Calculated properties

C20H18N4O15P2V4 in P-1; r2SCAN+rVV10; computed min. direct gap: 1.09 eV